DFT results

| crystal | space group | system | method | remark | result |
|---|---|---|---|---|---|
| Al<sub>2</sub>PAs | No. 166 | Sb substitutional on As (Sb<sub>As</sub>), x_Sb = 12.5% | r2SCAN | - | lattice parameter along the a axis 3.642 Å; c-axis length 36.45 Å; doped-site bond distance d<sub>avg</sub>, averaged over the 6 nearest neighbours 2.788 Å; change in average atomic volume 1.962 % |
| La4NiPdN4 | Cmmm | - | r2SCAN | - | calculated energy band gap 0.00 eV |
| Cs<sub>2</sub>KNiF<sub>6</sub> | No. 225 | (110) surface plane, 9.4 Å thick | WC | doubtful: it includes the strain energy of another functional's geometry | E<sub>surf</sub> 0.35 J/m2 |
| Cr<sub>3</sub>Se<sub>4</sub> | No. 2 | - | PBEsol | - | lattice parameter along the a axis 3.480 Å; lattice parameter b 6.258 Å; c-axis length 6.652 Å |
| RuIr<sub>3</sub>Co<sub>3</sub> | No. 176 | Cu substitutional on Ru (Cu<sub>Ru</sub>), 1-in-4 replacement | r2SCAN | - | electronic density of states near the Fermi level (within about 0.4 eV) 1.014 states/eV per atom; spin polarisation of the electronic states near the Fermi level -3.07 %; highest spin moment of any atom 1.988 μ_B |
| ScZr<sub>7</sub> | No. 71 | (100) surface plane, 7.8 Å thick | r²SCAN+SOC | - | vacuum work function 3.15 eV |
| O3-NiO<sub>2</sub> | - | ultrathin sheet, layer count 3 | rVV10 | - | electron effective mass 0.90 m0 |
| ScPd<sub>14</sub>Ag | No. 123 | neutral missing Pd atom (V<sub>Pd</sub>) (site 4 of 5), 32-atom supercell, elemental reference states | PBEsol | - | formation energy 1.36 eV |
| Cu<sub>2</sub>CdSnS<sub>3</sub>Se | No. 8 | neutral interstitial S (S<sub>i</sub>), 32-atom supercell, elemental reference states | HSE06 | doubtful: it includes the strain energy of another functional's geometry | formation energy 2.12 eV |
| NbPdGa | I4mm | - | PET-MAD-S 1.6 (machine-learned potential) | - | second-order elastic constant C<sub>44</sub> 93.59 GPa; ν<sub>H</sub> 0.328; longitudinal wave velocity of the polycrystalline aggregate 5.178 km/s; polycrystalline transverse sound velocity 2.620 km/s; Θ<sub>D</sub> (elastic) 350.7 K |
| Al<sub>5</sub>As<sub>4</sub>Sb | No. 8 | S substitutional on As (S<sub>As</sub>) (site 2 of 2), 1-in-12 replacement | PBEsol | - | calculated maximum gap around the Fermi energy 0.693 eV; calculated energy gap between occupied and unoccupied states 0.000 eV |
| Ir<sub>6</sub>CoGa<sub>5</sub> | No. 71 | neutral missing Ga atom (V<sub>Ga</sub>) (site 3 of 3), 24-atom supercell, elemental reference states | PBEsol | - | formation energy 1.91 eV |
| BaSi4O9 | P-6c2 | - | HSE06 | - | calculated maximum gap around the Fermi energy 6.187 eV; calculated energy gap between occupied and unoccupied states 6.187 eV |
| MgTaRuIr | No. 216 | (110) surface plane, 11.0 Å thick | PBEsol | - | E<sub>surf</sub> 2.63 J/m2 |
| V<sub>15</sub>Rh | No. 221 | W substitutional on vanadium (W<sub>V</sub>) (site 4 of 4), 1-in-30 replacement | SOGGA | - | electronic density of states near the Fermi level (within about 0.4 eV) 1.386 states/eV per atom |
| CdO | No. 160 | N substitutional on O (N<sub>O</sub>) (site 1 of 3), 1-in-12 replacement | r2SCAN | - | lattice parameter along the a axis 3.597 Å; c-axis length 26.23 Å; doped-site bond distance d<sub>avg</sub>, averaged over the 4 nearest neighbours 2.188 Å; change in average atomic volume 0.194 % |
| In<sub>7</sub>NAs<sub>6</sub> | No. 160 | neutral missing In atom (V<sub>In</sub>) (site 1 of 7), 42-atom host supercell | r2SCAN | doubtful: the result may have an error that comes from the set-up or the analysis | avg. 1NN radial relaxation around the defect (+ outward, − inward) 0.142 Å |
| TiHg | No. 123 | - | PBEsol | - | electronic density of states near the Fermi level (within about 0.2 eV) 1.102 states/eV per atom; mean carrier speed at the Fermi energy 3.432 10⁵ m/s; spin polarisation of the electronic states near the Fermi level -19.35 %; highest spin moment of any atom 0.573 μ_B |
| Pt4Cu5Al | P-1 | (001) surface, 11.5 Å film | BEEF-vdW | doubtful: it includes the strain energy of another functional's geometry | E<sub>surf</sub> 1.63 J/m2 |
| Mn<sub>3</sub>Co<sub>4</sub>Ga | No. 139 | (100) surface plane, 6.0 Å thick | HSE06 | - | calculated energy band gap 0.00 eV |
| Nb<sub>3</sub>AlC | No. 63 | - | PBEsol | - | electronic density of states near the Fermi level (within about 0.4 eV) 0.463 states/eV per atom |
| InGa<sub>2</sub>Al<sub>2</sub>P<sub>5</sub> | No. 119 | - | PBEsol | - | E<sub>form</sub> -0.42 eV/atom |
| SrCa3Pt | Pm-3m | neutral Sr-on-Ca antisite, 40-atom cell, from the pure elements | PBEsol | - | formation energy 0.15 eV |
| AuAgF<sub>6</sub> | No. 149 | Cl substitutional on F (Cl<sub>F</sub>), 1-in-18 replacement | HSE06 | - | calculated maximum gap around the Fermi energy 2.251 eV; calculated energy gap between occupied and unoccupied states 2.251 eV |